According to DFT-HSE06, Hg substituting for Au in RbAuSe [Cmcm] (1 in 8) has a calculated maximum gap around the Fermi energy of 0.906 eV, a calculated energy gap between occupied and unoccupied states of 0.906 eV, a total spin moment ms of the cell of 1 μB and a largest local spin magnetic moment μ_spin of 0.213 μB.

According to DFT-HSE06, the (100) facet of MoNbN [P4/nmm, No. 129] (10.8 Å thin film) (remark: doubtful: it includes the strain energy of another functional's geometry) has a surface formation energy of 3.3 J/m².